Simulation summary

ωB97M-V//r²SCAN+rVV10 gives the reaction O-H* + Hf(NEtMe)4 → O-Hf(NEtMe)3* + HNEtMe (first ligand exchange) on chlorinated α-Al2O3(0001), with 5.1 terminal Cl and 5.1 bridging OH per nm² (1.37 nm² cell) (remark: not checked against measurements; other bonds change too) an energy of the separated products relative to the separated reactants of 0.16 eV, a reaction energy from separated reactants to adsorbed products, before desorption of -0.65 eV and a desorption energy of the gaseous product of 0.82 eV.
r2SCAN gives polar orthorhombic (Pca21) ZrO2 ((101) film at 0% biaxial strain, uniform polarization reversal with oxygen crossing the cation planes, through Pbcm) (remark: the same calculation in r2SCAN+rVV10 missed its lab check; real films switch at far lower fields) an intrinsic E<sub>c</sub> from the steepest slope of the path (forward) of 15.0 MV/cm and an intrinsic coercive field from the maximum slope of the switching path, backward of 15.0 MV/cm.
r²SCAN molecular dynamics gives one impact of a neutral 25 eV Cl atom on bare Ru(0001) (incident along the normal, on a line that passes 0.77 Å from Ru at the top and 1.30 Å from Ru 2.0 Å below the top, slab at 0 K) (remark: not checked against measurements; one trajectory, not a mean) a kinetic energy of the scattered Cl of 10.03 eV, a retained energy fraction of reflected Cl of 40.1 %, a θ<sub>f</sub> (scattered Cl, from normal) of 55 deg and a total scattering angle of reflected Cl with respect to the incident beam direction of 125 deg.
rev-vdW-DF2//r²SCAN+rVV10 gives the etch step (*O)2SiF2 + HCl(g) + H2O(g) → (*O)SiClF2 + *OH + H2O(g) (HCl breaking the Si-O back bond, with H2O as the proton's relay; once the site has reacted with 1 HF) on α-cristobalite SiO<sub>2</sub>(101) with 4.9 Q3 silanols per nm² (1.63 nm² cell) (remark: r2SCAN+rVV10 missed its lab check on barriers; a higher saddle may lie on the way; the saddle covers only a later part of the step; the saddle covers only part of the step) an E<sub>a</sub> from the adsorbed state of 1.02 eV.